DFT results

* cubic ordered SnSe0.75S0.25 (Pm-3m): PET-OMat-S (machine-learned potential) (remark: doubtful: the cell and its end members may not have kept one structure) energy of mixing ΔE_mix (reference states: SnSe and SnS, both in space group Fm-3m) 10.50 meV per atom